Computed values

We ran r2SCAN+D3 on CoSbSe (space group #31) and found that its net moment is 0.0 μB/atom.